Simulation summary

CaNiSb2 [P4/nmm] by PBEsol+DMFT → largest lasting magnetic moment of any d shell in the paramagnetic regime 0.072 μB, largest instantaneous d-electron local moment 0.948 μB
tetragonal C2N2Nb3Ti [I4/mmm], Mo_{Nb} (next to 2 C and 4 N), 1 in 12 by GGA-PBEsol → near-Fermi-level density of states (DOS, window half-width ≈ 0.4 eV) 0.429 states/eV per atom
rhombohedral NaO4U [R-3m], neutral V_{O} (4-fold site), 24-atom cell, from the pure elements by SevenNet-0 (machine-learned potential) → ΔE_f -0.84 eV
triclinic C6Hf2Nb7 [P1] by HSE03 → theoretical bandgap 0.00 eV
triclinic La13Zn2 [P-1], neutral V_{Zn}, 30-atom cell, La-rich by vdW-DF-C09 (remark: doubtful: it includes the strain energy of another functional's geometry) → ΔE_f 1.19 eV
triclinic Re2SSeTe2 [P-1], atomically thin sheet, 2 layers by HISS → ionization energy 5.61 eV
rhombohedral AgBPt2 [R3m] by GGA-PBEsol → theoretical bandgap 0.00 eV
tetragonal Ag2V3(110) surface [I4/mmm], 6.4 Å film by BEEF-vdW → near-Fermi-level density of states (DOS, window half-width ≈ 0.2 eV) 0.847 states/eV per atom
TaNb8 [I4/mmm], neutral Nb vacancy (next to 8 Nb), 27-atom cell by mBEEF → near-Fermi-level density of states (DOS, window half-width ≈ 0.4 eV) 1.314 states/eV per atom
monoclinic Ba2Hf3O8 [C2/m], S_{O} (site 1 of 3), 1 in 16 by HSE → length of lattice vector a 12.40 Å, cell length b 6.598 Å, unit cell dimension c 5.574 Å, average bond length at the dopant site (3 nearest neighbors) 2.628 Å, relative variation of the volume per atom 3.029 %
tetragonal CrInPd6 [P4/mmm], neutral In_{Cr}, 32-atom cell by GGA-PBEsol → near-Fermi-level density of states (DOS, window half-width ≈ 0.4 eV) 0.890 states/eV per atom, DOS spin polarization near E_F 9.98 %, net μ_spin per cell 2.857 μB, maximum local spin moment 2.794 μB
tetragonal Ga2O6Sr3 [I4/mmm] by MS1 → harmonic average of the effective mass of holes over crystal directions 1.121 m_0
MgZr, thin (001)-oriented layer, about 10 Å thick ({100} on the underlying cubic axes), with Ag for the outermost Mg by GGA-PBEsol → mean NN distance 2.979 Å, thickness d from the bottommost to the topmost atom 6.321 Å, nearest-neighbour separation between a substitutional atom and the host film 2.979 Å
Zr2Ni2Sb, (100) film, about 10 Å thick (on the ordered crystal's own axes), with Co for the outermost Ni by r²SCAN → vacuum work function 3.48 eV
tetragonal AlCoIrTa [P4mm], neutral Co_{Ta}, 32-atom cell by vdW-DF-cx → near-Fermi-level density of states (DOS, window half-width ≈ 0.4 eV) 0.634 states/eV per atom
monoclinic Cl2O2Pb2Sr [C2/m], atomically thin sheet, 3 layers by r2SCAN+rVV10 → energy of cleavage 0.33 J/m2
trigonal Mn8NbRu3 [P3m1] by GGA-PBEsol → near-Fermi-level density of states (DOS, window half-width ≈ 0.4 eV) 1.133 states/eV per atom
orthorhombic Cu2GeS3(110) surface [Cmc21], 11.1 Å film by HISS → ionization energy 6.30 eV
V3Al [Cmmm], (010) surface, 8.5 Å film by r²SCAN → near-Fermi-level density of states (DOS, window half-width ≈ 0.2 eV) 0.927 states/eV per atom
orthorhombic CuLa2Pd [Amm2] by r²SCAN → E_f -0.51 eV per atom
V8Mo4Cr [C2/m] by HSE → near-Fermi-level density of states (DOS, window half-width ≈ 0.4 eV) 0.845 states/eV per atom
monoclinic GaN6Sc3Y2 [C2/m] by MS0 → theoretical widest gap in the density of states around E_F 0.869 eV, theoretical HOMO-LUMO gap 0.869 eV
rhombohedral Cl3Co [R-3] by r2SCAN+rVV10 → harmonic average of the effective mass of holes over crystal directions 3.340 m_0
D022 Al3Nb [I4/mmm] by PBEsol+DMFT → largest lasting magnetic moment of any d shell in the paramagnetic regime 0.023 μB, largest instantaneous d-electron local moment 1.700 μB